DFT results

According to r2SCAN+rVV10, the reaction HCl(g) → HCl(surface, split or whole) on GeO$_2$(110) (rutile, initially clean) + 3.7 HCl(ads) per nm² (in-plane supercell area: 1.07 nm2) (remark: not checked against measurements; sensitive to the slab's thickness) has a mean energy change of the reaction on going from zero to this coverage of -1.62 eV and an average reaction energy from 2.8 per nm² to this coverage of -1.10 eV.

According to DFT-HSE06, C on Si's site near the interface of SiO2 on 4H-SiC(1-100) (5.6 Å into the 4H-SiC from interface 2, at a site bonded to 4 C, Fermi level at the VBM of 4H-SiC, against graphite and Si) (remark: one site in one model; not checked against measurements) has a defect formation energy in charge state 0 of 3.86 eV.